| formula | space group | theory | result |
|---|---|---|---|
| tetragonal Ra2ZnF6 | I4/mmm | r²SCAN | first-neighbor distance r(Zn–F) 1.93 Å; first-neighbor distance r(Ra–F) 2.68 Å |
| monoclinic Sr3In3Al | C2/m | r²SCAN | first-neighbor distance r(In–Al) 2.83 Å; shortest In–In bond length 2.99 Å; first-neighbor distance r(Sr–In) 3.39 Å |
| rhombohedral K4ScPu3S8 | R-3m | r²SCAN+rVV10 | first-neighbor distance r(Sc–S) 2.66 Å; first-neighbor distance r(Pu–S) 2.79 Å; first-neighbor distance r(K–S) 3.15 Å |
| rhombohedral Rb4Ac3PuO8 | R-3m | r²SCAN | first-neighbor distance r(Pu–O) 2.44 Å; first-neighbor distance r(Ac–O) 2.52 Å; first-neighbor distance r(Rb–O) 3.00 Å |